Crystal; Symmetry; System; Functional; Em(V_Cl) along the lowest-barrier path (HSE06) [eV]
NdAgCl4; I41/a; ion: Cl, by: vacancy, directions: 1; a search for hops corrected in HSE06 (with a learned potential, which alone relaxed some or all structures); 0.19